Simulation summary

When a Na interstitial (Na_i) in 2H-AlN (charge +1, no free-carrier scattering, 1e20 defects/cm³, averaged over directions) is calculated with r2SCAN + T-matrix and Boltzmann transport (remark: this method missed its lab check on dopants that give free carriers; the defect's scattering is probably a little low), the 300 K lattice thermal conductivity with phonon MFPs boundary-limited to 20 nm is 28.3 W/(m·K), the 300 K lattice thermal conductivity with phonon MFPs boundary-limited to 100 nm is 63.5 W/(m·K) and the 300 K lattice thermal conductivity with phonon MFPs boundary-limited to 1000 nm is 129 W/(m·K).